DFT results

Q: What does r2SCAN give for Ag at the Σ5 (210)[001] symmetric tilt grain boundary in fcc Rh (substituting for Rh 1.9 Å from the boundary plane, one solute atom per 0.81 nm²) (remark: this method missed its lab check)?
A: The segregation energy from a substitutional site in bulk Rh (negative if bound) is -0.44 eV.